Si (silicon) (Fd$\bar{3}$m, cubic), F_i at the core of the vacancy-type Frank partial dislocation, Burgers vector 1/3⟨111⟩, line along ⟨110⟩, fault plane (111), core structure: 5/7 ring, with every atom fourfold, one defect per 15.4 Å of line by r2SCAN meta-GGA (remark: this method missed its lab check) => binding energy to the dislocation (positive if they attract, charge +1) 1.21 eV, binding energy to the dislocation (positive if they attract, charge -1) 1.32 eV
SiC (silicon carbide) (P6$_3$mc, hexagonal), substitutional N on the C site at the Si core of the vacancy Frank partial, 4H polytype, Burgers vector 1/4[0001], line along ⟨11-20⟩, fault plane (0001), lowest core structure found, one defect per 12.3 Å of line by r2SCAN meta-GGA (remark: this method missed its lab check in Si) => binding energy to the dislocation (positive if they attract, Fermi level 0.57 eV above the valence band) 0.40 eV, binding energy to the dislocation (positive if they attract, Fermi level 1.74 eV above the valence band) 0.80 eV